Ba<sub>8</sub>Rh<sub>2</sub>H (C2/m, No. 12)
functional: r²SCAN+rVV10, with independent particles
film k at 248 nm: 1.10
film n at 248 nm: 0.87

CdP<sub>2</sub> (I4<sub>1</sub>22, No. 98)
functional: strained cells' levels (r²SCAN, without spin-orbit coupling)
hole deformation potential: 0.6 eV

Ba<sub>3</sub>Si<sub>2</sub>As<sub>4</sub> (C2/c, No. 15), temperature: 300, grain: 20, mass of: Ba, mass: 87.6
functional: Boltzmann equation in r²SCAN+rVV10, with Ba's mass set to 87.6
off-diagonal share of the phonon thermal conductivity at 300 K from r2SCAN Boltzmann transport with one atomic species assigned a different mass: 11.00 %
4-phonon to total scattering rate ratio τ<sub>4ph</sub>⁻¹/τ<sub>tot</sub>⁻¹ for heat-carrying modes with one element's mass rescaled (phonon BTE, r2SCAN, 300 K): 12.0 %
phonon MFP at 50% κ<sub>L</sub> accumulation at 300 K from the r2SCAN BTE with the atomic mass of one element modified: 18.8 nm
lattice thermal conductivity along the a axis at 300 K from the Boltzmann transport equation in r2SCAN with the atomic mass of one element changed: 1.91 W/m·K
κ<sub>l</sub>,b (300 K, BTE, r2SCAN, mass substitution on one element): 1.60 W/m·K
lattice thermal conductivity along the c axis at 300 K (BTE, r2SCAN, one element's mass modified): 1.69 W/m·K

Tl<sub>2</sub>Ru<sub>2</sub>O<sub>7</sub> pyrochlore
functional: r²SCAN
ΔH<sub>f</sub>: -1.0 eV per atom

CdAlSbS (R3m, No. 160)
functional: r²SCAN+rVV10
ΔH<sub>f</sub>: -0.6 eV per atom

La<sub>2</sub>Zr<sub>2</sub>O<sub>7</sub> pyrochlore
functional: HSE06
net magnetization: 0.0 Bohr magnetons per atom

K<sub>2</sub>PtC<sub>2</sub> (P-3m1, No. 164)
functional: rev-vdW-DF2
volume per atom: 24 Å³/atom

Sc<sub>2</sub>Ni<sub>3</sub>P<sub>4</sub> (P-4m2, No. 115)
functional: r²SCAN
net magnetization: 0.0 Bohr magnetons per atom

LaCoN<sub>3</sub> (P4bm, No. 100), NSP calculation
functional: r²SCAN
density ρ: 6.65 g/cc
cohesion energy: 5.06 eV per atom
electronic DOS g(E<sub>F</sub>): 0.38 per eV per atom

melilite-type Ca<sub>2</sub>BeSi<sub>2</sub>O<sub>7</sub>
functional: HSE06
maximum directional lattice thermal conductivity κ<sub>lat</sub> at T = 300 K with the HSE06 hybrid functional: 3.61 W/m·K

CaLaCrTiO<sub>6</sub> (Cm, No. 8)
functional: r²SCAN, with HSE06's ε∞
max. Gamma-point phonon frequency (incl. LO/TO splitting): 777 cm⁻¹
Δn(0): 1.267

W7MoSe16 (P-6m2)
functional: a photodiode's simulation (drift-diffusion, with HSE06's gap and carriers and r²SCAN+rVV10's spectrum)
bandwidth-efficiency product (BEP): 0.00 GHz

LaGe (Cmcm, No. 63)
functional: r²SCAN, harmonic
square root of the one-axis MSD of germanium atoms at 298 K calculated with the r²SCAN functional: 0.0969 Å

Li<sub>3</sub>MnO<sub>3</sub> (P4<sub>2</sub>/mnm, No. 136)
functional: r²SCAN
calculated band-gap energy: 2.2 eV

Zn5SeS4 (I-4m2)
functional: HSE06+D3
net magnetization: 0.0 Bohr magnetons per atom

ZrTiInN (P-3m1, No. 164), (01-11) surface plane
functional: r²SCAN
specific surface energy: 1.5 J m⁻²